* Ti [P6/mmm], V substituting for Ti (11-fold site), 1 in 36: LDA DOS within ~0.4 eV of E_F 1.113 states/eV per atom